Within HSE06 hybrid DFT, Cu2MoO5 [C2/m] is found to have a theoretical energy gap of 3.18 eV.
Within r2SCAN meta-GGA, Tm2CoSi2 (thulium cobalt silicide) [C2/m] (remark: 4f moments left out) is found to have a net spin moment of 0.24 Bohr magnetons per atom.
Within r2SCAN meta-GGA, LaMoN2 (lanthanum molybdenum nitride) [Pnma] (no spin) is found to have a volume of 14.0 Å^3/atom.
Rh3Se8 [R-3] was studied in r2SCAN+rVV10, where its modulus of rigidity (G) equals 57 GPa and its Young's modulus (Y) equals 141 GPa.